DFT results

## SiOCH, modeled as methylated amorphous SiO2 with 2.8 Si-CH3 and 1.4 OH per nm², RuO4 adsorbed on a full inhibitor layer of pivalic acid (bound by tBuCOOH + OH* → C5H9O2* + H2O; 0.7 per nm²), surface cell area 1.45 nm²
rev-vdW-DF2//r2SCAN+rVV10 results
remark: not checked against measurements; one patch of a glass that a learned potential made; the slab may have a lower form
molecular adsorption energy (negative if bound): -0.46 eV